First-principles data

Q: What does binary-encounter-Bethe (BEB) theory on Hartree-Fock orbitals with an ωB97M-V threshold give for gaseous Mn(OAc)2 (name: bis(acetato)manganese) (remark: not checked against measurements; Hartree-Fock's electronic state may differ from DFT's)?
A: The total cross section for ionization by electron impact at 70 eV is 15.7 Å², the total cross section for ionization by electron impact at 100 eV is 16.2 Å², the total cross section for ionization by electron impact at 200 eV is 14.0 Å², the total cross section for ionization by electron impact at 500 eV is 8.88 Å² and the total cross section for ionization by electron impact at 1000 eV is 5.56 Å².

Q: What does binary-encounter-Bethe (BEB) theory on Hartree-Fock orbitals with an ωB97M-V threshold give for gaseous Ru(allyl)I(CO) (name: (allyl)(carbonyl)iodoruthenium) (remark: not checked against measurements; Hartree-Fock's electronic state may differ from DFT's)?
A: The total cross section for ionization by electron impact at 70 eV is 19.5 Å², the total cross section for ionization by electron impact at 100 eV is 18.9 Å², the total cross section for ionization by electron impact at 200 eV is 15.0 Å², the total cross section for ionization by electron impact at 500 eV is 8.82 Å² and the total cross section for ionization by electron impact at 1000 eV is 5.36 Å².

Q: What does binary-encounter-Bethe (BEB) theory on Hartree-Fock orbitals with an ωB97M-V threshold give for gaseous GaCl(NMe2)2 (name: chlorobis(dimethylamido)gallium) (remark: not checked against measurements)?
A: The total cross section for ionization by electron impact at 70 eV is 20.8 Å², the total cross section for ionization by electron impact at 100 eV is 20.4 Å², the total cross section for ionization by electron impact at 200 eV is 16.4 Å², the total cross section for ionization by electron impact at 500 eV is 9.88 Å² and the total cross section for ionization by electron impact at 1000 eV is 6.08 Å².

Q: What does binary-encounter-Bethe (BEB) theory on Hartree-Fock orbitals with an ωB97M-V threshold give for gaseous PhCOOH (name: benzoic acid) (remark: not checked against measurements)?
A: The total cross section for ionization by electron impact at 70 eV is 15.9 Å², the total cross section for ionization by electron impact at 100 eV is 15.9 Å², the total cross section for ionization by electron impact at 200 eV is 13.0 Å², the total cross section for ionization by electron impact at 500 eV is 7.87 Å² and the total cross section for ionization by electron impact at 1000 eV is 4.83 Å².